{"formula": "gurimite (barium orthovanadate)", "case": "Ba 3d5/2 XPS peak", "xc": "hybrid DFT (HSE06)", "binding energy with respect to the top of the valence band [eV]": 772.94}
{"formula": "ZrP₂S₆", "sg": "P4₂/m, no. 84", "case": "S 2p3/2 XPS peak", "xc": "hybrid DFT (HSE06)", "binding energy with respect to the top of the valence band [eV]": 160.48}
{"formula": "zinc blende ZnO", "case": "O 1s XPS peak", "xc": "hybrid DFT (HSE06)", "binding energy with respect to the top of the valence band [eV]": 527.35}
{"formula": "alpha-mercuric sulfide", "case": "Hg 4f7/2 XPS peak", "xc": "hybrid DFT (HSE06)", "binding energy with respect to the top of the valence band [eV]": 98.15}
{"formula": "nickel orthovanadate", "sg": "Cmce, no. 64", "case": "V 2p3/2 XPS peak", "xc": "r²SCAN+U", "binding energy with respect to the top of the valence band [eV]": 517.20}
{"formula": "Y₄Ba₃O₉", "sg": "R32, no. 155", "case": "O 1s XPS peak, reference: IrO2, in space group 136", "xc": "DFT (r2SCAN)", "binding energy with respect to the top of the valence band [eV]": 527.31, "core-level shift [eV]": -2.69, "initial-state component of the XPS chemical shift [eV]": -4.16, "final-state contribution to the core-level shift [eV]": 1.47}
{"formula": "Ni₂SrS₄", "sg": "P2₁/m, no. 11", "case": "Sr 3d XPS peak, reference: strontium, in space group 225", "xc": "DFT (r2SCAN)", "binding energy with respect to the top of the valence band [eV]": 133.29, "core-level shift [eV]": -0.91, "initial-state component of the XPS chemical shift [eV]": -1.85, "final-state contribution to the core-level shift [eV]": 0.95}
{"formula": "In₂CuAsTe₂", "sg": "I4̄m2, no. 119", "case": "Te 3d XPS peak, reference: NiTe2, in space group 164", "xc": "DFT (r2SCAN)", "binding energy with respect to the top of the valence band [eV]": 572.84, "core-level shift [eV]": 0.22, "initial-state component of the XPS chemical shift [eV]": -0.60, "final-state contribution to the core-level shift [eV]": 0.82}
{"formula": "bismuth scandate", "sg": "C2/c, no. 15", "case": "Bi 4f7/2 XPS peak", "xc": "hybrid DFT (HSE06)", "binding energy with respect to the top of the valence band [eV]": 155.26}
{"formula": "AgAlSi2O6", "sg": "C2/c", "case": "Al 2p3/2 core level", "xc": "hybrid DFT (HSE06)", "binding energy with respect to the top of the valence band [eV]": 72.00}
{"formula": "2H-copper(I) aluminate", "sg": "P6₃/mmc, no. 194", "case": "Al 2p3/2 XPS peak", "xc": "hybrid DFT (HSE06)", "binding energy with respect to the top of the valence band [eV]": 72.70}
{"formula": "V₂MgO₅", "sg": "Cmcm, no. 63", "case": "Mg 2p XPS peak, reference: magnesium, in space group 194", "xc": "DFT (r2SCAN)", "binding energy with respect to the top of the valence band [eV]": 50.06, "core-level shift [eV]": 0.56, "initial-state component of the XPS chemical shift [eV]": -1.62, "final-state contribution to the core-level shift [eV]": 2.18}
{"formula": "cubic cerium(IV) oxide", "case": "O 1s XPS peak, reference: IrO2, in space group 136", "xc": "DFT (r2SCAN)", "binding energy with respect to the top of the valence band [eV]": 526.99, "core-level shift [eV]": -3.01, "initial-state component of the XPS chemical shift [eV]": -3.66, "final-state contribution to the core-level shift [eV]": 0.64}
{"formula": "ordered In₀.₂₅Ga₀.₇₅N", "sg": "Cm, no. 8", "case": "Ga 2p3/2 XPS peak", "xc": "hybrid DFT (HSE06)", "binding energy with respect to the top of the valence band [eV]": 1112.57}
{"formula": "2H-tungsten disulphide", "case": "S 2p XPS peak, reference: 2H-TaS2, in space group 194", "xc": "DFT (r2SCAN)", "binding energy with respect to the top of the valence band [eV]": 162.11, "core-level shift [eV]": 1.30, "initial-state component of the XPS chemical shift [eV]": 0.94, "final-state contribution to the core-level shift [eV]": 0.36}